First-principles data

ωB97M-V//r2SCAN+rVV10 gives the reaction aniline → NHPh* + H* (by N-H scission, opening one of the surface's Si-O bonds) on (101) face of α-cristobalite (SiO₂) bearing 4.9 single silanol groups per square nanometer (1.63 nm² cell) (remark: r2SCAN+rVV10 missed its lab check on barriers) an activation barrier from the adsorbed state of 2.17 eV and a saddle-point energy relative to the isolated reactants of 1.32 eV.

rev-vdW-DF2//r2SCAN+rVV10 gives the etch step (*Si)GeH3 → *SiH + GeH2(g) (GeH2 leaving) on (111) surface of silicon with one H atop every top-layer Si atom (1.15 nm² cell) (remark: r2SCAN+rVV10 missed its lab check on barriers; a lower path may exist; the products lie above the transition state; the saddle covers only part of the step) an energy barrier of 1.34 eV and a largest cumulative energy rise from any state to a later one on the reaction and desorption pathway of 2.01 eV.

RPBE//r2SCAN+rVV10 predicts that the etch step (*GeH)(*Si)2SiH + HF(g) → (*Si)2SiHF + *GeH2 (HF breaking the Si-Ge dimer bond) on dimerized Si₀.₅Ge₀.₅(100)-(2×1) with all dimer atoms singly capped by hydrogen (at the Si that starts bonded to H at 1.49, Si at 2.35, Si at 2.36 and Ge at 2.46 Å, whose 2.46 Å bond breaks, 1.22 nm² cell) (remark: r2SCAN+rVV10 missed its lab check on barriers; one random arrangement of the alloy) has an activation energy from the adsorbed state of 1.39 eV, a ΔETS vs. isolated reactants of 1.42 eV and a backward barrier of 2.14 eV.

ωB97M-V//r2SCAN+rVV10 predicts that the reaction Hf-N-H* + BCl3 → Hf-N-BCl2* + HCl (next cycle's ligand exchange; following N-H* + HfCl4 → N-HfCl3* + HCl and then N-HfCl3* + NH3 → N-HfCl2(NH2)* + HCl and then N-HfCl2(NH2)* + NH3 → N-HfCl(NH2)2* + HCl and then N-HfCl(NH2)2* + NH3 → N-Hf(NH2)3* + HCl; the grafted Hf is bonded to one N and two NH2 of the surface) on β-Si₃N₄(0001) surface with 6.0 NH₂/nm² and 6.0 NH/nm² (1.50 nm² cell) (remark: r2SCAN+rVV10 missed its lab check on barriers) has a barrier height with respect to an intermediate of 0.81 eV, an energy of the transition state above the separated reactants of -1.82 eV, a barrier for the back reaction out of an intermediate of 1.24 eV and a max(Ej − Ei) over all states i and later states j of the reaction path, including the desorbed state of 1.28 eV.

r2SCAN+rVV10 gives the reaction Ru(PhEt)(Et-chd) → Ru(PhEt)* + Et-chd* (Ru(PhEt)(Et-chd) = (1-ethyl-1,4-cyclohexadiene)(ethylbenzene)ruthenium) at a full inhibitor layer of bis(dimethylamino)dimethylsilane (bound by SiMe2(NMe2)2 → SiC4H12N* + C2H6N*; 1.1 per nm²) on pristine TiN(100) (1.78 nm² cell) (remark: not checked against measurements; a spectator ligand has slipped on or left its metal; a structure isn't fully relaxed; from a constrained structure, not a true saddle; its electronic state is in doubt) an activation barrier from the adsorbed state of 2.72 eV.

r2SCAN+rVV10 gives the reaction CoCp(CO)2 → Co(CO)2* + C5H5* (CoCp(CO)2 = dicarbonyl(cyclopentadienyl)cobalt) on amorphous Al2O3 with 7.2 OH per nm² (1.11 nm² cell) (remark: this method missed its lab check on barriers; a higher saddle may lie on the way; includes a surface proton's move; one patch of a glass that a learned potential made; other bonds change too; the saddle covers only part of the step; the slab has a lower form) an activation barrier from the adsorbed state of 2.23 eV.

rev-vdW-DF2//r2SCAN+rVV10 predicts that the ligand transfer O* + CCl4 → O-CCl3* + Cl*, which hands Cl to a top Hf atom (originally bonded to 5 O) on adsorbate-free amorphous HfO₂ (1.19 nm² cell) (remark: not checked against measurements; a lower path may exist; one patch of a glass that a learned potential made) has an activation energy from the adsorbed state of 0.62 eV, a ΔETS (relative to the separated reactants) of -0.10 eV, a barrier height for the reverse reaction of 1.59 eV and an overall activation barrier (maximum energy increase from any state to a subsequent one) of 0.62 eV.